DFT results

With r2SCAN, we obtain for a Ga atom (bonded to 4 O; 3.34 Å from the defect) at an O vacancy holding two H (charge 0; as two H on metals; the missing O was bonded to 3 Ga; nearest metals Ga at 1.7 Å, Ga at 1.9 Å, Ga at 2.3 Å, Ga at 3.3 Å and Ga at 3.4 Å) in a-GaZnO (Ga:Zn = 5:1) (remark: not checked against measurements; a learned potential made the glass; with the core hole its sign may differ) an initial-state contribution to the Ga 1s binding energy shift from the average over Ga atoms in the defect-free film of 0.15 eV and an initial-state Ga 1s core-level binding energy shift relative to the same atom in the defect-free structure of -0.03 eV.
With r2SCAN, we obtain for a Ga atom (with a share of the trapped electrons; neighbours O at 1.90, 1.96 and 2.08 Å; nearest metal In at 2.66 Å; 1.69 Å from the defect) at an O vacancy holding one H (charge -1; as H on metal; the missing O was bonded to 1 In and 2 Ga; nearest metals Ga at 1.7 Å, In at 1.9 Å, Ga at 2.1 Å, Ga at 3.1 Å and Ga at 3.6 Å) in amorphous In-Ga oxide (In:Ga = 1:5) (remark: not checked against measurements; a learned potential made the glass; metals trap two of the electrons, and in HSE06 such forms are almost never as stable as charge +1; without the cell's charged background, about 0.2 eV higher per unit of positive charge; with the core hole its sign may differ) an initial-state contribution to the Ga 1s binding energy shift from the average over Ga atoms in the defect-free film of 0.35 eV and an initial-state Ga 1s core-level binding energy shift relative to the same atom in the defect-free structure of -0.42 eV.
Calculations on a Ga atom (bonded to 5 O; to 6 O without the defect; 3.90 Å from the defect) at an O vacancy (charge +2; the missing O was bonded to 3 Ga; nearest metals Ga at 1.9 Å, Ga at 2.1 Å, Ga at 2.4 Å, Ga at 3.5 Å and Ga at 3.5 Å) in Ga2O3 (amorphous) with r2SCAN (remark: not checked against measurements; a learned potential made the glass; without the cell's charged background, about 0.2 eV higher per unit of positive charge; with the core hole its sign may differ) yield an initial-state contribution to the Ga 1s binding energy shift from the average over Ga atoms in the defect-free film of -0.28 eV and an initial-state Ga 1s core-level binding energy shift relative to the same atom in the defect-free structure of -0.11 eV.
Calculations on a Ga atom (bonded to 4 O; 3.04 Å from the defect) at an O vacancy holding one H (charge -1; as H on metal; the missing O was bonded to 1 Ga and 2 Zn; nearest metals Zn at 1.5 Å, Ga at 1.6 Å, Zn at 1.9 Å, Ga at 3.2 Å and Zn at 3.2 Å) in a-GaZnO (Ga:Zn = 1:2) with r2SCAN (remark: not checked against measurements; a learned potential made the glass; metals trap two of the electrons, and in HSE06 such forms are almost never as stable as charge +1; without the cell's charged background, about 0.2 eV higher per unit of positive charge; with the core hole its sign may differ) yield an initial-state contribution to the Ga 1s binding energy shift from the average over Ga atoms in the defect-free film of -0.28 eV and an initial-state Ga 1s core-level binding energy shift relative to the same atom in the defect-free structure of -0.09 eV.